Calculated properties

## tetragonal MgF2(100)/cubic TbNiSb(110) heterostructure, fit 2
r²SCAN+rVV10 with HSE06 band edges results
remark: 4f levels left out
valence band offset ΔEv (positive if lower in TbNiSb): -7.38 eV
conduction band offset ΔEc (positive if lower in TbNiSb): 1.80 eV